First-principles data

Crystal, Case, Method, Remark, ΔP between the adjacent domains [μC/cm²]
the 180° domain wall on (21-30) in wurtzite CuBr, "an IDB* with a kink every 2½ cells, whose step moves those kinks, at -3% biaxial strain across the polar axis", r2SCAN+rVV10, not checked against measurements, 69.3